Br/Si(111), reaction H(g) + Br* → HBr(g) (abstraction by a radical) at a surface Si atom, surface supercell of 1.15 nm² by rev-vdW-DF2//r2SCAN+rVV10 (remark: not checked against measurements) => adsorption energy before reaction (negative if bound) -0.67 eV, reaction energy (from the separated reactants to the separated products) -0.56 eV, reaction energy (from the separated reactants to the adsorbed products, before desorption) -0.86 eV, desorption energy of the gaseous product 0.30 eV
OH-terminated α-cristobalite SiO₂(101), 4.9 single SiOH/nm², reaction Zr-O-H* + HfCl4 → Zr-O-HfCl3* + HCl (next cycle's ligand exchange; following O-H* + ZrCl4 → O-ZrCl3* + HCl and then O-ZrCl3* + H2O → O-ZrCl2(OH)* + HCl and then O-ZrCl2(OH)* + H2O → O-ZrCl(OH)2* + HCl and then O-ZrCl(OH)2* + H2O → O-Zr(OH)3* + HCl; the grafted Zr is bonded to one O and one OH of the surface), surface supercell of 1.63 nm² by RPBE//r2SCAN+rVV10 (remark: not checked against measurements) => adsorption energy before reaction (negative if bound) -0.71 eV, reaction energy (from the separated reactants to the separated products) 0.05 eV, reaction energy (from the separated reactants to the separated products, at the best site found) -0.03 eV, reaction energy (from the separated reactants to the adsorbed products, before desorption) 0.33 eV, desorption energy of the gaseous product -0.27 eV